Calculations on the reaction Ru(dmbd)(CO)3* → Ru(dmbd)(CO)2* + CO* on Ru(0001) precovered with 7.5 O per nm² (1.59 nm² cell, dmbd: 2,3-dimethylbutadiene) with rev-vdW-DF2 (remark: this method missed its lab check on clean surfaces' barriers; an adsorbed state may be short-lived) yield a transition-state energy relative to the adsorbed reactant of 0.30 eV.